crystal & system & theory & remark & result \\
\hline
tetragonal SrTiO₃(001) surface with SrO termination, bare to begin with, plus 0.8 adsorbed HBr per nm² & reaction HBr(g) → HBr(surface, split or whole), 1.21 nm² slab cell & (RPA+rSE)@PBEsol//r2SCAN+rVV10 & not checked against measurements; rSE may overbind here & integral reaction energy at this coverage, averaged from zero coverage -2.56 eV \\
β-Si₃N₄(101̄0) with 4.5 NH₂ and 4.5 NH per nm², after F-for-NH₂ exchange at 3.0 per nm² & reaction NH2(surface) + HF(g) → F(surface) + NH3(g), 1.32 nm² slab cell & RPBE//r2SCAN+rVV10 & not checked against measurements & integral reaction energy at this coverage, averaged from zero coverage -1.14 eV; mean ΔE_rxn from 1.5 nm⁻² up to this coverage -1.09 eV \\
α-quartz SiO2(10-10) with 7.6 vicinal silanols per nm², after adsorbing 1.5 HCl per nm² & reaction HCl(g) → HCl(surface, split or whole), 1.31 nm² slab cell & RPBE//r2SCAN+rVV10 & not checked against measurements & integral reaction energy at this coverage, averaged from zero coverage -0.01 eV; mean ΔE_rxn from 0.8 nm⁻² up to this coverage 0.03 eV \\
GaAs(110) surface carrying 26.6 adsorbed oxygen atoms per nm², with no adsorbates beforehand & reaction O(g) → O(surface), 1.35 nm² slab cell & r2SCAN+rVV10 & this method missed its lab check on metals; a rebuilt layer, which a real surface needn't reach & integral reaction energy at this coverage, averaged from zero coverage -5.29 eV \\
AlN(0001) slab with F at three per four uppermost Al atoms, after 2.0 N per nm² were each swapped for 3 F & reaction N(surface) + 3 HF(g) → 3 F(surface) + NH3(g), 1.00 nm² slab cell & rev-vdW-DF2//r2SCAN+rVV10 & not checked against measurements; a rebuilt layer, which a real surface needn't reach; the polar slab has an unscreened field & integral reaction energy at this coverage, averaged from zero coverage -4.10 eV; mean ΔE_rxn from 1.0 nm⁻² up to this coverage -4.29 eV \\
VN(100), bare before modification, with each of 1.5 N per nm² replaced by 3 Cl & reaction N(surface) + 3 HCl(g) → 3 Cl(surface) + NH3(g), 0.67 nm² slab cell & rev-vdW-DF2//r2SCAN+rVV10 & not checked against measurements; its electronic state is in doubt & integral reaction energy at this coverage, averaged from zero coverage -2.31 eV \\
initially bare Mo(211), after adsorbing 4.1 Br per nm² & reaction HBr(g) → Br(surface) + 1/2 H2(g), 0.97 nm² cell & rev-vdW-DF2//r2SCAN+rVV10 & r2SCAN+rVV10 missed its lab check; r2SCAN+rVV10's magnetism here may be an artefact & integral reaction energy at this coverage, averaged from zero coverage -2.62 eV \\
clean Nb(110) surface after uptake of 3.3 Br atoms/nm² & reaction HBr(g) → Br(surface) + 1/2 H2(g), 0.92 nm² slab cell & r2SCAN+rVV10 & this method missed its lab check & integral reaction energy at this coverage, averaged from zero coverage -3.05 eV \\
clean W(110) surface after uptake of 4.7 I atoms/nm² & reaction 1/2 I2(g) → I(surface), 0.85 nm² slab cell & r2SCAN+rVV10 & this method missed its lab check & integral reaction energy at this coverage, averaged from zero coverage -2.72 eV; mean ΔE_rxn from 3.5 nm⁻² up to this coverage -2.69 eV \\
clean Au(100) surface after uptake of 11.9 Cl atoms/nm² & reaction Cl(g) → Cl(surface), 1.34 nm² slab cell & rev-vdW-DF2//r2SCAN+rVV10 & r2SCAN+rVV10 missed its lab check; a rebuilt layer, which a real surface needn't reach & integral reaction energy at this coverage, averaged from zero coverage -2.26 eV \\
initially clean diamond(100)-(2×1) with symmetric dimers after adsorption of 4.0 Cl atoms per nm² & reaction Cl(g) → Cl(surface), 1.01 nm² slab cell & RPBE//r2SCAN+rVV10 & r2SCAN+rVV10 missed its lab check on metals; r2SCAN+rVV10's magnetism here may be an artefact & integral reaction energy at this coverage, averaged from zero coverage -2.98 eV \\
4H polytype SiC(112̄0), adsorbed Cl coverage 11.2 nm⁻² on the initially clean surface & reaction HCl(g) → Cl(surface) + 1/2 H2(g), 1.07 nm² slab cell & HSE06//r2SCAN+rVV10 & r2SCAN+rVV10 missed its lab check on metals; a rebuilt layer, which a real surface needn't reach & integral reaction energy at this coverage, averaged from zero coverage -0.81 eV \\
clean Ir(111) surface after uptake of 23.6 O atoms/nm² & reaction 1/2 O2(g) → O(surface), 0.76 nm² slab cell & r2SCAN+rVV10 & this method missed its lab check; a rebuilt layer, which a real surface needn't reach; r2SCAN+rVV10's magnetism here may be an artefact & integral reaction energy at this coverage, averaged from zero coverage -1.17 eV; mean ΔE_rxn from 15.7 nm⁻² up to this coverage -0.96 eV \\
reconstruction of the F-bearing fluorinated (101̄0) face of hexagonal wurtzite ZnO, after HF adsorption (0.7 molecules nm⁻²) & reaction HF(g) → HF(surface, split or whole), 1.34 nm² slab cell & RPBE//r2SCAN+rVV10 & not checked against measurements; a rebuilt layer, which a real surface needn't reach & integral reaction energy at this coverage, averaged from zero coverage -0.26 eV \\
bare rutile SnO₂(110) after adsorption of 14.0 H per nm² & reaction H(g) → H(surface), 1.29 nm² slab cell & r2SCAN+rVV10 & not checked against measurements; a rebuilt layer, which a real surface needn't reach; electrons probably enter the slab's conduction band, so it's sensitive to the cell and method; sensitive to the slab's thickness & integral reaction energy at this coverage, averaged from zero coverage -2.71 eV \\
clean Rh(111) surface after uptake of 5.4 Cl atoms/nm² & reaction Cl(g) → Cl(surface), 0.75 nm² slab cell & rev-vdW-DF2//r2SCAN+rVV10 & r2SCAN+rVV10 missed its lab check; r2SCAN+rVV10's magnetism here may be an artefact & integral reaction energy at this coverage, averaged from zero coverage -3.52 eV \\
Ge(111) with one H on every top Ge atom after H→Br exchange of 2.4 per nm² & reaction H(surface) + 1/2 Br2(g) → Br(surface) + 1/2 H2(g), 1.25 nm² slab cell & r2SCAN+rVV10 & this method missed its lab check on metals & integral reaction energy at this coverage, averaged from zero coverage -1.45 eV \\
HF-modified α-Al₂O₃(11̄02) (8.2 molecules/nm² adsorbed on the bare surface) & reaction HF(g) → HF(surface, split or whole), 1.22 nm² slab cell & RPBE//r2SCAN+rVV10 & not checked against measurements & integral reaction energy at this coverage, averaged from zero coverage -1.56 eV; mean ΔE_rxn from 6.6 nm⁻² up to this coverage -1.36 eV \\
initially clean rutile GeO₂(110) with 5.6 adsorbed HCl molecules per nm² & reaction HCl(g) → HCl(surface, split or whole), 1.07 nm² slab cell & HSE06//r2SCAN+rVV10 & not checked against measurements; sensitive to the slab's thickness & integral reaction energy at this coverage, averaged from zero coverage -0.91 eV; mean ΔE_rxn from 3.7 nm⁻² up to this coverage -0.18 eV \\
GaN(0001), with NH2 on three in four of the top Ga atoms and NH3 on the rest, after adsorbing 3.8 HF per nm² & reaction HF(g) → HF(surface, split or whole), 1.05 nm² cell & RPA@PBEsol//r2SCAN+rVV10 & not checked against measurements; the polar slab has an unscreened field & integral reaction energy at this coverage, averaged from zero coverage -1.33 eV \\
clean (111) surface of Cu₂O following HBr adsorption to a coverage of 0.8 molecules/nm² & reaction HBr(g) → HBr(surface, split or whole), 1.24 nm² slab cell & HSE06//r2SCAN+rVV10 & not checked against measurements; a rebuilt layer, which a real surface needn't reach & integral reaction energy at this coverage, averaged from zero coverage -1.70 eV \\
clean Ru(101̄0) surface after uptake of 1.1 H atoms/nm² & reaction H(g) → H(surface), 0.92 nm² slab cell & rev-vdW-DF2//r2SCAN+rVV10 & r2SCAN+rVV10 missed its lab check; r2SCAN+rVV10's magnetism here may be an artefact & integral reaction energy at this coverage, averaged from zero coverage -2.98 eV \\
Si₀.₅Ge₀.₅(100)-p(2×2) buckled dimers + 4.9 Cl/nm² (adsorbed on the bare surface) & reaction 1/2 Cl2(g) → Cl(surface), 1.23 nm² slab cell & rev-vdW-DF2//r2SCAN+rVV10 & r2SCAN+rVV10 missed its lab check on metals; one random arrangement of the alloy & integral reaction energy at this coverage, averaged from zero coverage -2.28 eV; mean ΔE_rxn from 3.3 nm⁻² up to this coverage -2.09 eV \\
clean CoSi₂(111) (Si-Co-Si trilayer at the surface) after uptake of 16.4 S/nm² & reaction 1/2 S2(g) → S(surface), 1.10 nm² slab cell & rev-vdW-DF2//r2SCAN+rVV10 & not checked against measurements; a rebuilt layer, which a real surface needn't reach & integral reaction energy at this coverage, averaged from zero coverage -1.60 eV; mean ΔE_rxn from 12.8 nm⁻² up to this coverage -1.38 eV \\
OH-bearing a-InGaZnO₄ + 6.9 HCl(ads)/nm² in a rearranged geometry & reaction HCl(g) → HCl(surface, split or whole), 1.16 nm² slab cell & HSE06//r2SCAN+rVV10 & not checked against measurements; a rebuilt layer, which a real surface needn't reach; one patch of a glass that a learned potential made & integral reaction energy at this coverage, averaged from zero coverage -1.24 eV; mean ΔE_rxn from 5.2 nm⁻² up to this coverage -0.95 eV \\
initially bare monoclinic WO3(001), after replacing 2.8 O per nm² by S & reaction O(surface) + 1/2 S2(g) → S(surface) + 1/2 O2(g), 1.08 nm² cell & HSE06//r2SCAN+rVV10 & not checked against measurements & integral reaction energy at this coverage, averaged from zero coverage 1.81 eV \\
Cl/Si(111), coverage 5.2 Cl nm⁻², adsorbed on the clean 2×2 adatom/rest-atom reconstruction & reaction 1/2 Cl2(g) → Cl(surface), 1.53 nm² slab cell & HSE06//r2SCAN+rVV10 & r2SCAN+rVV10 missed its lab check on metals; a rebuilt layer, which a real surface needn't reach & integral reaction energy at this coverage, averaged from zero coverage -2.59 eV; mean ΔE_rxn from 3.9 nm⁻² up to this coverage -2.29 eV \\
initially bare Ag(111), after adsorbing 10.4 Br per nm² & reaction 1/2 Br2(g) → Br(surface), 0.86 nm² cell & rev-vdW-DF2//r2SCAN+rVV10 & r2SCAN+rVV10 missed its lab check; a rebuilt layer, which a real surface needn't reach & integral reaction energy at this coverage, averaged from zero coverage -1.18 eV; mean ΔE_rxn from 7.0 nm⁻² up to this coverage -0.78 eV \\
clean Ta(110) surface after uptake of 9.8 O atoms/nm² & reaction 1/2 O2(g) → O(surface), 0.92 nm² slab cell & RPBE//r2SCAN+rVV10 & r2SCAN+rVV10 missed its lab check & integral reaction energy at this coverage, averaged from zero coverage -4.39 eV; mean ΔE_rxn from 6.5 nm⁻² up to this coverage -4.09 eV \\
initially bare Cu(100), after adsorbing 11.8 S per nm² & reaction H2S(g) → S(surface) + H2(g), 1.01 nm² cell & RPBE//r2SCAN+rVV10 & r2SCAN+rVV10 missed its lab check; a rebuilt layer, which a real surface needn't reach & integral reaction energy at this coverage, averaged from zero coverage -0.49 eV \\
initially bare ZrN(100), after adsorbing 1.2 Br per nm² & reaction HBr(g) → Br(surface) + 1/2 H2(g), 0.84 nm² cell & r2SCAN+rVV10 & not checked against measurements & integral reaction energy at this coverage, averaged from zero coverage -2.71 eV \\
hydroxylated monoclinic HfO₂(001), with 7.6 bridging OH per nm², after replacing 1.9 OH per nm² by Br & reaction OH(surface) + 1/2 Br2(g) → Br(surface) + 1/2 O2(g) + 1/2 H2(g), 1.05 nm² slab cell & RPBE//r2SCAN+rVV10 & not checked against measurements & integral reaction energy at this coverage, averaged from zero coverage 1.70 eV \\